DD-PBE0 on HSE06 geometries run on hexagonal La2O3, germanium–oxygen complex (Ge_La–O_i), charge 0, spin 1/2, about C1 symmetry, nucleus: La with 7 O at 2.36 to 2.72 Å, 2.49 Å from the atom with the most spin (remark: this charge is never the stable one; the isotropic part lacks core polarization) finished: A_iso(¹³⁹La) = 68.8 MHz, anisotropic ¹³⁹La hyperfine coupling constant b (A∥ = a + 2b) = 27.7 MHz
HSE06 run on HfZrO4 in Pc, La on Hf's site next to W on Hf's site, polar orthorhombic phase, Hf and Zr in alternate (001) planes, charge -1, spin 1, about C1 symmetry, nucleus: La with 8 O at 2.23 to 2.92 Å, part of the defect, 3.68 Å from the atom with the most spin (remark: hardly checked against measurements for such a metal; the isotropic part lacks core polarization) finished: A_iso(¹³⁹La) = 1.22 MHz, anisotropic ¹³⁹La hyperfine coupling constant b (A∥ = a + 2b) = 0.60 MHz
r2SCAN on HSE06 geometries run on monoclinic ZrO2 in P21/c, lanthanum–yttrium complex (La_Zr–Y_Zr), charge -1, spin 1/2, about C1 symmetry, nucleus: La with 7 O at 2.26 to 2.45 Å, part of the defect, 2.31 Å from the atom with the most spin (remark: this charge is never the stable one; the isotropic part lacks core polarization) finished: A_iso(¹³⁹La) = 176 MHz, anisotropic ¹³⁹La hyperfine coupling constant b (A∥ = a + 2b) = 53.7 MHz
HSE06 run on monoclinic HfO2, fluorine–lanthanum complex (F_O–La_Hf), charge +1, spin 1/2, on the O site with 3 Hf at a mean 2.08 Å, about C1 symmetry, nucleus: La with 6 O at 2.28 to 2.43 Å and 1 F at 2.32 Å, part of the defect, 2.35 Å from the atom with the most spin (remark: the isotropic part lacks core polarization) finished: A_iso(¹³⁹La) = 122 MHz, anisotropic ¹³⁹La hyperfine coupling constant b (A∥ = a + 2b) = 40.6 MHz
r2SCAN on HSE06 geometries run on corundum (Al2O3), lanthanum–hydrogen complex (La_Al–H_i), charge 0, spin 1/2, about C1 symmetry, nucleus: La with 9 O at 2.14 to 2.89 Å and 1 H at 2.82 Å, part of the defect, 2.82 Å from the atom with the most spin (remark: this charge is never the stable one; the isotropic part lacks core polarization) finished: A_iso(¹³⁹La) = -13.8 MHz, anisotropic ¹³⁹La hyperfine coupling constant b (A∥ = a + 2b) = -0.92 MHz